DFT results

formula & symmetry & system & method & remark & result \\
\hline
2H-AlN & - & substitutional Hf impurity at the Al site paired with a substitutional Si impurity at the Al site (Hf_Al–Si_Al), charge -1, spin 1/2, about Cs symmetry, nucleus: Hf with 5 N at 2.00 to 2.93 Å and 1 Si at 2.58 Å, part of the defect and with the most spin & DD-PBE0 on HSE06 geometries & - & spin density integrated over the atom's Voronoi cell 0.367 electrons \\
hexagonal VSi₂ & P6₂22 & S diffusing interstitially, kick-out of Si by S en route, fastest direction within the (001) plane, 1 bar S₂, infinite dilution, compound formation suppressed & PBEsol + harmonic transition-state theory on rescaled r2SCAN geometries and vibrations & not checked against measurements; an unconverged hop may be higher; reaching this path from the most stable site may cost more & log10 permeability in atoms/(m·s) at 100 °C -46.7; log10 permeability in atoms/(m·s) at 400 °C -18.4; log10 permeability in atoms/(m·s) at 800 °C -5.3 \\
hexagonal Pd₂Si & P6̄2m & free-standing (0001) nanofilm (thickness 0.19 nm), 1 atomic layer, both faces Pd/Si-terminated and cut 1.75 Å above the next Pd/Si layer, T = 300 K, current along [11̄00] & r²SCAN & not checked against measurements & relative conductivity σ/σ_bulk (constant-τ approximation, same τ for both) 4.13 \\
amorphous indium-zinc oxide (1:5 In:Zn) & - & Zn atom (neighbours O at 1.90, 1.92, 1.95 and 2.33 Å; nearest metal Zn at 2.81 Å; 2.64 Å from the defect) at an O vacancy (charge +2; the missing O was bonded to 2 In and 2 Zn; nearest metals In at 2.4 Å, In at 2.5 Å, Zn at 2.6 Å, Zn at 2.6 Å and Zn at 3.4 Å) & r²SCAN & not checked against measurements; a learned potential made the glass; without the cell's charged background, about 0.2 eV higher per unit of positive charge; with the core hole its sign may differ & initial-state contribution to the Zn 1s binding energy shift from the average over Zn atoms in the defect-free film 0.44 eV; initial-state ΔBE(Zn 1s) vs. the same atom without the defect 0.62 eV \\